Simulation summary

[HSE03] orthorhombic Ga3PdSc4 (Pmm2), Sc_Ga× (site 2 of 3), 32-atom host supercell: average DOS within approximately ±0.4 eV of the Fermi level = 0.647 states/eV per atom
[r2SCAN+rVV10] monoclinic GaZn2AgSe4 (Pm), Co_Ga, 1 of 4 replaced (remark: doubtful: the moment doesn't fit the electron count, so bands are partly filled on this k-mesh): M_tot per cell = 2.222 μ_B, maximum spin magnetic moment on a single atom = 2.362 μ_B
[mBEEF] trigonal In3NP2 (P3m1), V_N× (site 2 of 2), 36-site supercell, all Δμ = 0 relative to the elemental phases (remark: doubtful: it includes the strain energy of another functional's geometry): E_form = 0.6 eV
[r2SCAN+SOC] RuNi4Al5 (P4/mmm), Ga substituting for Al (site 3 of 3), 1 in 20 (remark: doubtful: it includes the strain energy of another functional's geometry): energy of substitution = 0.6 eV